We ran revTPSS on ZrTiSi$_{2}$ (Pmc2$_{1}$) and found that its DOS within ~0.2 eV of E$_{F}$ is 0.282 states/eV per atom.